Mg4BiSbP2O12 (Amm2) by DFT (PBEsol) → volume 12.2 Å³/atom
MgCd2Zn2Se5 (R3m) by DFT (r2SCAN) → volume 25.8 Å³/atom
monoclinic Pd3Ni2 (C2/c, #15) by SevenNet-l3i5 (machine-learned potential) → volume 13.8 Å³/atom
orthorhombic ScNiZnAl (Imm2, #44) by DFT (r2SCAN) → volume 14.6 Å³/atom
triclinic Ta2Te8ICl (P1, #1) by PET-OMAD-S+D3(BJ) (machine-learned potential) → volume 26.9 Å³/atom
Al3GaTeSe3 (Cm) by rev-vdW-DF2 → volume 26.5 Å³/atom
trigonal BaY2S3 (P-3m1, #164) by DFT (PBEsol) → volume 23.2 Å³/atom
monoclinic Na2LaSbS4 (P2/m, #10) by r2SCAN+D3(BJ)-ATM → volume 23.8 Å³/atom